Calculated properties

[a collision-limit estimate on PBE0-D3(BJ)] the gas-phase reaction SeH2 → SeH + H (remark: not checked against measurements): log10(k∞,max/s⁻¹) at 200 °C = -19.4, log10(k∞,max/s⁻¹) at 300 °C = -13.2, log10(k∞,max/s⁻¹) at 400 °C = -8.9
[a collision-limit estimate on ωB97M(2)//PBE0-D3(BJ)] gas-phase reaction LaCp2(iPr) → LaCp2 + iPr (remark: not checked against measurements): log10(k∞,max/s⁻¹) at 200 °C = -6.7, log10(k∞,max/s⁻¹) at 300 °C = -2.1, log10(k∞,max/s⁻¹) at 400 °C = 1.1
[a collision-limit estimate on PBE0-D3(BJ)] the gas-phase reaction SiH3(OtBu) → SiH2(OtBu) + H (remark: not checked against measurements): log10(k∞,max/s⁻¹) at 200 °C = -23.4, log10(k∞,max/s⁻¹) at 300 °C = -16.3, log10(k∞,max/s⁻¹) at 400 °C = -11.4
[a collision-limit estimate on ωB97M(2)//PBE0-D3(BJ)] gas-phase reaction CaCp2 → CaCp + Cp (remark: not checked against measurements): log10(k∞,max/s⁻¹) at 200 °C = -23.3, log10(k∞,max/s⁻¹) at 300 °C = -15.8, log10(k∞,max/s⁻¹) at 400 °C = -10.6
[a collision-limit estimate on ωB97M-V//PBE0-D3(BJ)] the gas-phase reaction LaCp2(CF3) → LaCp2 + CF3 (remark: not checked against measurements): log10(k∞,max/s⁻¹) at 200 °C = -21.6, log10(k∞,max/s⁻¹) at 300 °C = -14.7, log10(k∞,max/s⁻¹) at 400 °C = -9.8
[a collision-limit estimate on PBE0-D3(BJ)] the gas-phase reaction Ti(OMe)3(OEt) → Ti(OMe)2(OEt) + OMe (remark: not checked against measurements): log10(k∞,max/s⁻¹) at 200 °C = -21.1, log10(k∞,max/s⁻¹) at 300 °C = -13.9, log10(k∞,max/s⁻¹) at 400 °C = -8.8
[a collision-limit estimate on CCSD(T)//PBE0-D3(BJ)] gas-phase reaction SnMe3(SiMe3) → SnMe3 + SiMe3 (remark: not checked against measurements): log10(k∞,max/s⁻¹) at 200 °C = -12.9, log10(k∞,max/s⁻¹) at 300 °C = -7.4, log10(k∞,max/s⁻¹) at 400 °C = -3.5
[a collision-limit estimate on r2SCAN-D4//PBE0-D3(BJ)] gas-phase reaction ReO3Me → ReO3 + Me (remark: not checked against measurements): log10(k∞,max/s⁻¹) at 200 °C = -17.5, log10(k∞,max/s⁻¹) at 300 °C = -11.2, log10(k∞,max/s⁻¹) at 400 °C = -6.8
[a collision-limit estimate on CCSD(T)//PBE0-D3(BJ)] gas-phase reaction ReI2 → ReI + I (remark: not checked against measurements; a ground state's spin is unsure): log10(k∞,max/s⁻¹) at 200 °C = -18.6, log10(k∞,max/s⁻¹) at 300 °C = -12.4, log10(k∞,max/s⁻¹) at 400 °C = -8.1
[a collision-limit estimate on ωB97M(2)//PBE0-D3(BJ)] gas-phase reaction Ru(CO)4(CNMe) → Ru(CO)4 + CNMe, CNMe: methyl isocyanide (remark: not checked against measurements): log10(k∞,max/s⁻¹) at 200 °C = -0.4, log10(k∞,max/s⁻¹) at 300 °C = 2.8, log10(k∞,max/s⁻¹) at 400 °C = 5.1
[a collision-limit estimate on ωB97M-V//PBE0-D3(BJ)] gas-phase reaction Ga(NMe2)2(OiPr) → Ga(NMe2)(OiPr) + NMe2 (remark: not checked against measurements): log10(k∞,max/s⁻¹) at 200 °C = -13.4, log10(k∞,max/s⁻¹) at 300 °C = -7.7, log10(k∞,max/s⁻¹) at 400 °C = -3.6
[a collision-limit estimate on ωB97M(2)//PBE0-D3(BJ)] gas-phase reaction InBr3(PMe3) → InBr3 + PMe3 (remark: not checked against measurements): log10(k∞,max/s⁻¹) at 200 °C = 2.8, log10(k∞,max/s⁻¹) at 300 °C = 5.5, log10(k∞,max/s⁻¹) at 400 °C = 7.4
[a collision-limit estimate on PBE0-D3(BJ)] gas-phase reaction BCl(NH2)2 → BCl(NH2) + NH2 (remark: not checked against measurements): log10(k∞,max/s⁻¹) at 200 °C = -39.0, log10(k∞,max/s⁻¹) at 300 °C = -29.0, log10(k∞,max/s⁻¹) at 400 °C = -21.9
[a collision-limit estimate on CCSD(T)//PBE0-D3(BJ)] the gas-phase reaction Ge(NMe2)2(OiPr)2 → Ge(NMe2)2(OiPr) + OiPr (remark: not checked against measurements): log10(k∞,max/s⁻¹) at 200 °C = -23.7, log10(k∞,max/s⁻¹) at 300 °C = -15.8, log10(k∞,max/s⁻¹) at 400 °C = -10.3
[a collision-limit estimate on PBE0-D3(BJ)] gas-phase reaction GeMe3Et → GeMe3 + Et (remark: not checked against measurements): log10(k∞,max/s⁻¹) at 200 °C = -14.4, log10(k∞,max/s⁻¹) at 300 °C = -8.5, log10(k∞,max/s⁻¹) at 400 °C = -4.3
[a collision-limit estimate on CCSD(T)//PBE0-D3(BJ)] the gas-phase reaction Si3H8 → SiH(SiH3)2 + H (remark: not checked against measurements): log10(k∞,max/s⁻¹) at 200 °C = -22.8, log10(k∞,max/s⁻¹) at 300 °C = -15.8, log10(k∞,max/s⁻¹) at 400 °C = -10.9
[a collision-limit estimate on ωB97M(2)//PBE0-D3(BJ)] gas-phase reaction Si(iBu)F3 → SiF3 + iBu (remark: not checked against measurements): log10(k∞,max/s⁻¹) at 200 °C = -26.1, log10(k∞,max/s⁻¹) at 300 °C = -18.1, log10(k∞,max/s⁻¹) at 400 °C = -12.4
[a collision-limit estimate on ωB97M(2)//PBE0-D3(BJ)] gas-phase reaction [BeCl2]2 → 2 BeCl2 (remark: not checked against measurements): log10(k∞,max/s⁻¹) at 200 °C = 5.6, log10(k∞,max/s⁻¹) at 300 °C = 7.6, log10(k∞,max/s⁻¹) at 400 °C = 9.0
[a collision-limit estimate on r2SCAN-D4//PBE0-D3(BJ)] gas-phase reaction Sb(NHtBu)3 → Sb(NHtBu)2 + NHtBu (remark: not checked against measurements): log10(k∞,max/s⁻¹) at 200 °C = -5.1, log10(k∞,max/s⁻¹) at 300 °C = -0.6, log10(k∞,max/s⁻¹) at 400 °C = 2.6
[a collision-limit estimate on PBE0-D3(BJ)] gas-phase reaction SnCl3(OH) → SnCl2(OH) + Cl (remark: not checked against measurements): log10(k∞,max/s⁻¹) at 200 °C = -21.2, log10(k∞,max/s⁻¹) at 300 °C = -14.5, log10(k∞,max/s⁻¹) at 400 °C = -9.9
[a collision-limit estimate on CCSD(T)//PBE0-D3(BJ)] gas-phase reaction Hf(OH)4 → Hf(OH)3 + OH (remark: not checked against measurements): log10(k∞,max/s⁻¹) at 200 °C = -43.3, log10(k∞,max/s⁻¹) at 300 °C = -32.8, log10(k∞,max/s⁻¹) at 400 °C = -25.5
[a collision-limit estimate on ωB97M(2)//PBE0-D3(BJ)] the gas-phase reaction [Mg(NHtBu)2]2 → 2 Mg(NHtBu)2 (remark: not checked against measurements): log10(k∞,max/s⁻¹) at 200 °C = -6.7, log10(k∞,max/s⁻¹) at 300 °C = -1.8, log10(k∞,max/s⁻¹) at 400 °C = 1.6
[a collision-limit estimate on ωB97M(2)//PBE0-D3(BJ)] gas-phase reaction [In(OSiMe3)3]2 → 2 In(OSiMe3)3 (remark: not checked against measurements): log10(k∞,max/s⁻¹) at 200 °C = -6.1, log10(k∞,max/s⁻¹) at 300 °C = -1.1, log10(k∞,max/s⁻¹) at 400 °C = 2.4
[a collision-limit estimate on r2SCAN-D4//PBE0-D3(BJ)] gas-phase reaction GaCl2(NEtMe) → GaCl(NEtMe) + Cl (remark: not checked against measurements): log10(k∞,max/s⁻¹) at 200 °C = -29.0, log10(k∞,max/s⁻¹) at 300 °C = -21.0, log10(k∞,max/s⁻¹) at 400 °C = -15.4